First-principles data

Q: What does r2SCAN meta-GGA give for Zr2ZnAl (space group I4/mmm)?
A: The nearest neighbours (Zr–Al) is 2.95 Å and the nearest neighbours (Zr–Zn) is 2.95 Å.

Task: estimate the r2SCAN meta-GGA result for GaCoV$_{4}$C$_{2}$ (space group P-6m2).
Answer: electrons per atom (filled shells, V 3d) 3.9, band centre from the Fermi level (filled shells, V 3d) -2.65 eV, electrons per atom (filled shells, Co 3d) 7.7, band centre from the Fermi level (filled shells, Co 3d) -2.30 eV, electrons per atom (filled shells, Ga 4s) 1.1 and band centre from the Fermi level (filled shells, Ga 4s) -6.65 eV